Simulation summary

SrAlGeH (P3m1)
functional: HSE06
calculated least direct gap: 1.79 eV

zinc-blende GaAs (F-43m)
functional: HSE06
calculated least direct gap: 1.36 eV
lab value: band gap 1.43 eV (bulk)